Ge<sub>3</sub>S<sub>4</sub>Se<sub>4</sub>Si in P1, No. 1 by HSE12 (remark: doubtful: it includes the strain energy of another functional's geometry) => energy of mixing from SiSSe and GeSSe in the P21/c structure -0.235 meV/atom
GeS<sub>2</sub>Se<sub>2</sub>Si in P2<sub>1</sub>, No. 4 by DFT-LDA (remark: doubtful: it includes the strain energy of another functional's geometry) => energy of mixing from SiSSe and GeSSe in the P21/c structure -1.721 meV/atom